Calculated properties

Task: estimate the r2SCAN result for an O atom (neighbours Zn at 1.90 Å (which has 4 O), Zn at 1.96 Å (4 O), Zn at 1.98 Å (4 O), Zn at 2.05 Å (5 O); 2.6 Å from the defect) at interstitial H (charge -1; as H on metal; nearest metals Zn at 1.6 Å, Zn at 1.7 Å, Zn at 2.5 Å, Zn at 2.9 Å and Zn at 3.1 Å) in low-density a-InGaZnO₄ model with ρ = 5.53 g·cm⁻³ (remark: not checked against measurements; a learned potential made the glass; usually not the lowest form at this charge; includes a lasting rearrangement of the glass; without the cell's charged background, about 0.2 eV higher per unit of positive charge; with the core hole its sign may differ).
Answer: ΔEB(O 1s, initial state) with respect to the pristine-film O average -0.39 eV and O 1s binding energy shift in the initial-state approximation, relative to the same atom without the defect -0.78 eV

Task: estimate the r2SCAN+rVV10 result for the band of the bend of OH bonded to Si (the lower in wavenumber of 2 such; one mode per cell) at the reacting site after the step O-H* + SiMe3(NMe2) → O-SiMe2(NMe2)* + CH4 on amorphous SiO₂ surface with 4.1 OH groups per nm² (1.5 nm² per periodic cell) (remark: one small patch, and a learned potential made the glass; noisy force constants; the product may have lower forms).
Answer: contrib. of named motion to band 58 %

Q: What does transition-state theory on r2SCAN+rVV10 give for the reaction N-H* + MoO2Cl2 → N-MoO2Cl* + HCl at a full inhibitor layer of dichlorodimethylsilane (bound by SiMe2Cl2 + H* → SiC2H6Cl* + HCl; 2.6 per nm²), less one molecule per cell, on amorphous Si₃N₄ with 4.3×10¹⁴ cm⁻² NH₂ and 4.3×10¹⁴ cm⁻² NH (1.16 nm² periodic slab, gas held at 10 Pa) (remark: not checked against measurements; from a constrained structure, not a true saddle; its edge-sharing tetrahedra may be unusually reactive; one patch of a glass that a learned potential made; the products lie above the transition state; the slab has a lower form; with estimated vibrations)?
A: The common logarithm of the net per-site reaction rate in s⁻¹ at 250 °C, competition from other reactions ignored is 0.0, the common logarithm of the net per-site reaction rate in s⁻¹ at 400 °C, competition from other reactions ignored is 0.4 and the common logarithm of the net per-site reaction rate in s⁻¹ at 550 °C, competition from other reactions ignored is 0.6.

Q: What does rev-vdW-DF2//r2SCAN+rVV10 give for N₂O on bare tetragonal rutile SnO₂(110) (associative (non-dissociative) adsorption at 0.78 nm⁻²) (remark: depends on the slab's thickness)?
A: The adsorption energy E_ads (negative = exothermic) is -0.48 eV.

Q: What does HSE06 give for an O vacancy near the interface of amorphous HfO2 on amorphous InGaZn4O7 (2.9 Å into the amorphous InGaZn4O7 from interface 2, at a site bonded to 1 Ga + 3 Zn) (remark: one site in one model)?
A: The total spin magnetisation in charge state 0 is 0.00 Bohr magnetons and the shortest Zn-Zn distance across the vacancy in charge state 0 is 2.49 Å.

Q: What does LAK on r2SCAN geometries give for an O atom (bonded to 2 In, 1 Ga and 1 Zn at 1.99 to 2.18 Å) in amorphous In-Ga-Zn oxide (In:Ga:Zn = 1:3:2) (defect-free, quenched sample 3) (remark: such values missed their lab check; a learned potential made the glass)?
A: The nuclear quadrupole coupling constant C_Q of ¹⁷O is -2.41 MHz.

Task: estimate the transition-state theory on optB88-vdW//r2SCAN+rVV10 result for the reaction [C2H5O]* + MoO2Cl2 → Cl* + [C2H5O]MoO2Cl* at a full inhibitor layer of ethanol (bound by EtOH → C2H5O* + ½ H2; 5.9 per nm²) on bare molybdenum(110) (1.54 nm² periodic slab, gas held at 10 Pa) (remark: not checked against measurements; from a constrained structure, not a true saddle; other bonds change too; the adsorbed precursor is ionized, so this holds only at about one per cell; the separated products may be too high; the top may be a constrained point on the way into the layer; with estimated vibrations).
Answer: common logarithm of the net per-site reaction rate in s⁻¹ at 250 °C, competition from other reactions ignored 4.0, common logarithm of the net per-site reaction rate in s⁻¹ at 400 °C, competition from other reactions ignored 3.3 and common logarithm of the net per-site reaction rate in s⁻¹ at 550 °C, competition from other reactions ignored 2.6

Q: What does HSE06 ΔSCF on r2SCAN+rVV10 geometries give for an O atom (in C2H4O; bonded to C, and to Si of the surface) of reacted MeCHO (inserted into a surface Si-Si bond) on Cl-covered Si(100)-p(2×1) with all dimers doubly occupied (one Cl per dimer Si) (adsorbed at a surface density of 0.85 × 10¹⁴ per cm²) (remark: not checked against measurements; other products may be lower)?
A: The core-level O 1s binding-energy shift (relative to O bonded to C in gaseous MeCHO) is -1.28 eV.

Task: estimate the r2SCAN result for Al on Y's site next to interstitial H in cubic Y2O3 in Ia-3 (charge +1, C1 symmetry, local vibrational mode: the 6th highest of 6, mainly a stretch of O-Al) (remark: the structure may be metastable in r2SCAN; may lie within the host's longitudinal optical band).
Answer: modal KE fraction (O neighbour, 1.82 Å from defect Al) 0.41, mode kinetic energy fraction on the defect Al 0.14, modal KE fraction (O neighbour, 1.85 Å from defect Al) 0.11, fraction of the mode's kinetic energy on a nearby O atom 0.05 and modal KE fraction (O neighbour, 1.83 Å from defect Al) 0.05

Task: estimate the LAK on r2SCAN geometries result for a Ga atom (bonded to 5 O; 2.38 Å from the defect) at an O vacancy (charge 0; the missing O was bonded to 2 In and 1 Ga; nearest metals In at 1.7 Å, In at 2.3 Å, Ga at 2.4 Å, Ga at 3.1 Å and Zn at 3.5 Å) in amorphous InGaZnO_x (In/Ga/Zn molar ratio 3/1/2) (remark: such values missed their lab check; a learned potential made the glass; it may ionize in a larger cell).
Answer: C_Q(⁷¹Ga) 20.5 MHz

Q: What does DD-RSH-CAM give for Sb on Ga's site in CuAu-ordered GaAlAs2 in P-4m2 (an ordered alloy) (remark: a charge may not be stable)?
A: The acceptor ionization energy (0/-) is 1.99 eV and the E_CBM - E(0/-) is 0.04 eV.

Task: estimate the optB88-vdW//rev-vdW-DF2 result for the reaction 13 Al(CH3CH(CH2)CH3)3(g) + 3 TiBr4(g) → Ti3Al(s) + 12 Al(CH3CH(CH2)CH3)2Br(g) + 15/2 CH3CH(CH3)CH3(g) + 15/2 CH3C(CH2)CH3(g) (remark: this method missed its lab check, putting depositions too far uphill).
Answer: ΔE_elec of reaction -0.11 eV, ΔG at 200 °C with each gas at 1 bar -9.09 eV, ΔG at 300 °C with each gas at 1 bar -10.88 eV and ΔG at 400 °C with each gas at 1 bar -12.64 eV

Task: estimate the B2GP-PLYP-D3(BJ)//ωB97X-D3(BJ) result for the gas-phase dissociative electron attachment e⁻ + CrCl → Cr + Cl⁻ (remark: not checked against measurements).
Answer: thermochemical threshold at 0 K 0.33 eV

Task: estimate the harmonic transition-state theory on rev-vdW-DF2 result for the reaction Al(C2H5)3* → Al(C2H5)2* + C2H5* on Al-terminated θ-CuAl2(001) precovered with 15.7 Al per nm² (slab cell with a surface area of 1.46 nm²) (remark: this method missed its lab check on clean surfaces' barriers; the surface itself rearranges; no saddle, as the path falls straight to the products; may be too fast, as any rise to the separated fragments isn't counted).
Answer: log10 of the forward rate constant in s⁻¹ at 200 °C 12.2, log10 of the forward rate constant in s⁻¹ at 300 °C 12.3, log10 of the forward rate constant in s⁻¹ at 400 °C 12.3 and log10 of the reactive sticking probability at 300 °C 0.0

Q: What does harmonic transition-state theory on rev-vdW-DF2 give for the reaction Ru(tmm)(CO)3* → Ru(CH2C(CH)CH2)(CO)3* + H* on Ru(0001) precovered with 10.1 O per nm² (1.59 nm² cell, tmm: trimethylenemethane) (remark: this method missed its lab check on clean surfaces' barriers; may be too fast, as any rise to the separated fragments isn't counted)?
A: The log10 of the forward rate constant in s⁻¹ at 200 °C is 4.0, the log10 of the forward rate constant in s⁻¹ at 300 °C is 5.5, the log10 of the forward rate constant in s⁻¹ at 400 °C is 6.6 and the common logarithm of the reaction probability per surface collision from the gas phase at 300 °C, layer blocking not included is -1.3.

Task: estimate the r2SCAN+rVV10//PBE0-D3(BJ) result for the gas-phase reaction cyclo[CH(CH3)CH2CH2CH2CH2] → cyclo[C(CH3)CH2CH2CH2CH] + H2 (remark: not checked against measurements).
Answer: reaction enthalpy at 298 K 105.0 kJ mol⁻¹

Task: estimate the r2SCAN+rVV10 result for perovskite SrTiO3 with 1 Y for Ti and 1 interstitial H in 4 formula units (lowest arrangement found, stress-free, space group P1, pseudocubic axes a ≤ b ≤ c) (remark: not checked against measurements).
Answer: a 3.901 Å, b 3.981 Å, c-axis length 4.151 Å, unit-cell volume per formula unit (V/Z) 64.46 Å³, mean angle subtended at a shared anion by adjacent octahedral cations 163.8 ° and maximum deviation of the cell angles from 90° 0.4 °

Task: estimate the r2SCAN result for Si substituting for Al at the metastable form of the coincidence interface of IrAl(110) with O-terminated α-quartz SiO2(0001) (substituting for Al 1.6 Å from the interface plane, one solute atom per 1.27 nm², matched at 10:6 surface cells, rotated by 0°, SiO2 strained by 1.4% and -0.6%) (remark: not checked against measurements; an idealized interface, with no sites tried inside the SiO2; the partner has distorted; the clean interface may be only metastable; the host has moments that may be an artifact).
Answer: segregation energy relative to a substitutional site in bulk IrAl (negative = favorable segregation) -1.43 eV

Task: estimate the HSE06 ΔSCF on HSE06+D3(BJ) geometries result for an O atom (bonded to 2 Si at 1.63 to 1.64 Å with an angle of 118°; 1.8 Å into the amorphous SiO2 from the interface) in a stack of amorphous SiO₂ on single-layer MoS₂ (remark: atoms' shifts narrowly missed their lab check; one small model of the interface).
Answer: ΔBE(O 1s) vs. the amorphous SiO₂ interior mean -0.31 eV

Q: What does PBE0-D3(BJ)//ωB97X-D3(BJ) give for the gas-phase ion-pair dissociation e⁻ + SiHCl₂I → SiHCl₂⁺ + I⁻ + e⁻ (remark: not checked against measurements)?
A: The thermochemical threshold at 0 K is 8.03 eV.

Task: estimate the transition-state theory on rev-vdW-DF2//r2SCAN+rVV10 result for GaCl3 adsorbed on clean TiN(100) surface (in-plane cell area 1.16 nm²) (remark: not checked against measurements; the adsorbed molecule has a nearly broken bond).
Answer: activation energy for molecular desorption from the Arrhenius equation at 250 °C 3.15 eV, base-10 logarithm of the rate constant for desorption of the intact molecule in s⁻¹ at 150 °C -21.4, base-10 logarithm of the rate constant for desorption of the intact molecule in s⁻¹ at 250 °C -14.2, base-10 logarithm of the rate constant for desorption of the intact molecule in s⁻¹ at 350 °C -9.3 and base-10 logarithm of the rate constant for desorption of the intact molecule in s⁻¹ at 450 °C -5.8

Task: estimate the DD-RSH-CAM result for a nitrogen dopant on an oxygen site (NO) in t-HfO₂.
Answer: nearest-neighbor N-O distance (charge state +2) 1.38 Å, N off-site displacement, q = +2 1.29 Å, nearest-neighbor N-O distance (charge state +1) 1.46 Å, N off-site displacement, q = +1 0.01 Å, nearest-neighbor N-Hf distance (charge state -1) 2.05 Å and N off-site displacement, q = -1 0.11 Å

Task: estimate the rev-vdW-DF2 result for the reaction CCO* → CO* + C* on Ir(111) precovered with 3.9 CO per nm² (slab cell with a surface area of 1.03 nm²).
Answer: stretched C–C distance of the dissociating bond in the transition state 1.86 Å, modulus of the imaginary harmonic frequency of the transition structure on a rigid slab 440 cm-1, net atomic Bader charges summed over the adsorbate in the transition state -0.48 e and zero-point energy contribution to the forward activation barrier -0.06 eV

Q: What does rev-vdW-DF2 give for SiH₃Br bound to the silicon-terminated (101̄1) face of hexagonal-phase MoSi₂?
A: The zero-point energy change on adsorption (ΔZPE) is 0.02 eV, the net adsorbate charge (Bader partitioning of the electron density) is 0.01 e, the ΔΦ (after minus before adsorption) at one adsorbate per 1.07 nm² is -0.29 eV and the largest harmonic frequency of the adsorbed species is 2202 cm-1.